DFT results

Crystal, Space group, Functional, Result
ZrRhSn, "P-62c, hexagonal", r²SCAN, stiffness coefficient c11 252 GPa; stiffness coefficient c12 119 GPa; stiffness coefficient c13 116 GPa; stiffness coefficient c33 196 GPa; stiffness coefficient c44 82.0 GPa
GeSbS, "Pnna, orthorhombic", r2SCAN+rVV10, stiffness coefficient c44 4.8 GPa; stiffness coefficient c55 6.2 GPa; stiffness coefficient c66 35.3 GPa
Sr2Pd3P3, "Immm, orthorhombic", r²SCAN, stiffness coefficient c44 47.1 GPa; stiffness coefficient c55 57.2 GPa; stiffness coefficient c66 45.0 GPa
NbPd8Al2, "C2/m, monoclinic", r²SCAN, stiffness coefficient c44 74.8 GPa; stiffness coefficient c55 28.0 GPa; stiffness coefficient c66 92.2 GPa; stiffness coefficient c15 -5.6 GPa; stiffness coefficient c25 20.2 GPa; stiffness coefficient c35 3.2 GPa